{"compound": "MoTe2", "space_group": "Pa-3", "method": "r2SCAN+rVV10", "remark": "doubtful: it includes the strain energy of another functional's geometry", "total energy with respect to the P21/m structure [meV atom⁻¹]": 224.4}